Calculated properties

Ag diffusion along the (10-12)[1-210] symmetric tilt grain boundary in hcp Ru by r2SCAN meta-GGA (remark: this method missed its lab check) => Em(Ag_Ru–V_Ru) along [12̄10] 2.66 eV, Em(Ag_Ru–V_Ru) along [101̄1̄] 3.33 eV